GaInO3 (space group No. 148), (0001) surface, 14.1 Å thick; r2SCAN; surface energy: 1.3 J/m2
wurtzite ZnSe (space group No. 186), (11-20) surface, 6.0 Å thick; PET-OMat-S (machine-learned potential); surface energy: 0.3 J/m2 [measured: ZnSe (F-43m): surface energy 0.6 J/m² ((110) face, fracture energy, fracture experiments)]
CoCuAl3 (space group No. 156), (11-20) surface, 8.1 Å thick; WC (remark: doubtful: it includes the strain energy of another functional's geometry); surface energy: 1.8 J/m2
Ti4VN5 (space group No. 71), (001) surface, 7.4 Å thick; PBEsol; surface energy: 3.1 J/m2
Al2CS (space group No. 160), (11-20) surface, 10.4 Å thick; SevenNet-0 (machine-learned potential); surface energy: 0.9 J/m2
Ta3Mo3N4 (space group No. 99), (110) surface, 4.3 Å thick; PET-OMat-S (machine-learned potential); surface energy: 1.7 J/m2
AlB2-type ScB2 (space group P6/mmm), (11-20) surface, 7.8 Å film; MS2 (remark: doubtful: it includes the strain energy of another functional's geometry); surface energy: 3.2 J/m2
Re2B (space group No. 140), (101) surface, 8.7 Å thick; LDA; surface energy: 3.7 J/m2
AgGaNBr (space group R3m), (11-20) surface, 8.3 Å film; r2SCAN; surface energy: 0.4 J/m2
PdNiGeSi (space group No. 31), (100) surface, 5.1 Å thick; PET-OMat-S (machine-learned potential); surface energy: 1.2 J/m2
CrFeTe2 (space group No. 164), (11-20) surface, 6.0 Å thick; LDA (remark: doubtful: it includes the strain energy of another functional's geometry); surface energy: 1.1 J/m2
LaYO3 (space group P3m1), (11-20) surface, 9.5 Å film; PBE; surface energy: 1.0 J/m2
PtAu2Cu9 (space group No. 164), (0001) surface, 6.4 Å thick; EAM (force field); surface energy: 1.3 J/m2
TaVP2 (space group Imm2), (100) surface, 9.6 Å film; rVV10 (remark: doubtful: it includes the strain energy of another functional's geometry); surface energy: 2.8 J/m2
BeZnSTe (space group Cm), (010) surface, 3.9 Å film; PBEsol; surface energy: 0.3 J/m2
Pb3S2Se (space group No. 71), (001) surface, 12.7 Å thick; PET-OMAD-S (machine-learned potential); surface energy: 0.4 J/m2
Pb2O3 (space group Cmcm), (010) surface, 5.5 Å film; vdW-DF2 (remark: doubtful: it includes the strain energy of another functional's geometry); surface energy: 0.7 J/m2
MnFe2 (space group Fmmm), (001) surface, 6.0 Å film; PBE; surface energy: 2.6 J/m2
Sb2SeTe2 (space group No. 6), (010) surface, 6.3 Å thick; PBE; surface energy: 0.3 J/m2
ordered AlP0.5As0.5 (space group No. 160), (11-20) surface, 4.0 Å thick; PET-OMAD-S+D3(BJ) (machine-learned potential); surface energy: 1.0 J/m2
CSi3 (space group No. 160), (11-20) surface, 8.5 Å thick; PBE (remark: doubtful: it includes the strain energy of another functional's geometry); surface energy: 0.8 J/m2
2H delafossite CuInO2, (11-20) surface, 8.3 Å thick; MACE-MPA-0+D3(BJ) (machine-learned potential); surface energy: 1.1 J/m2
NbO2 (space group C2/m), (100) surface, 12.2 Å film; r2SCAN; surface energy: 1.5 J/m2
monoclinic HfO2 (space group No. 14), (001) surface, 13.2 Å thick; PBEsol (remark: doubtful: it includes the strain energy of another functional's geometry); surface energy: 1.8 J/m2
InGa2P2Sb (space group No. 156), (11-20) surface, 6.1 Å thick; revPBE (remark: doubtful: it includes the strain energy of another functional's geometry); surface energy: 0.3 J/m2
GaAlAs2 (space group Pmn21), (100) surface, 4.1 Å film; LDA (remark: doubtful: it includes the strain energy of another functional's geometry); surface energy: 0.7 J/m2
MnCoNi2 (space group No. 47), (110) surface, 3.9 Å thick; SevenNet-0 (machine-learned potential) (remark: not the ground state); surface energy: 1.5 J/m2
ThAl2 (space group P6/mmm), (11-20) surface, 8.8 Å film; PBEsol; surface energy: 1.6 J/m2
tetragonal γ-LiAlO2, (001) surface, 4.7 Å thick; PET-OMAD-S (machine-learned potential); surface energy: 1.7 J/m2
Sc2AlN3 (space group No. 164), (10-10) surface, 8.0 Å thick; PET-OMat-S (machine-learned potential); surface energy: 2.8 J/m2
TiSiC2 (space group No. 156), (11-20) surface, 9.7 Å thick; PBE (remark: doubtful: it includes the strain energy of another functional's geometry); surface energy: 1.8 J/m2
In2GaP2As (space group No. 44), (100) surface, 4.2 Å thick; LDA (remark: doubtful: it includes the strain energy of another functional's geometry); surface energy: 0.7 J/m2